DFT results

formula & space group & case & method & remark & defect formation energy [eV] \\
\hline
HfS₂ (hafnium disulfide) & - & neutral S-on-Hf antisite defect (S_Hf) in a sheet, Hf-rich case, periodic cell with 36 atoms & GGA-PBE & doubtful: it includes the strain energy of another functional's geometry & 6.9 \\
orthorhombic Ti₃TaSi₄ & Pmmm & neutral vacancy on the Ta sublattice (V_Ta), vs. pure elements, 32 atoms/cell & PET-MAD-S 1.6 (machine-learned potential) & - & 1.3 \\
orthorhombic Ni₄CoSi₁₀ & Immm & neutral vacancy on the Ni sublattice (V_Ni) (site 1 of 2), vs. pure elements, 30 atoms/cell & GGA-PBEsol & - & 2.6 \\
trigonal ordered TiS₁.₅Se₀.₅ & P3m1 & neutral vacancy on the Ti sublattice (V_Ti) (next to 6 S), vs. pure elements, 24 atoms/cell & optB86b-vdW & doubtful: it includes the strain energy of another functional's geometry & 5.6 \\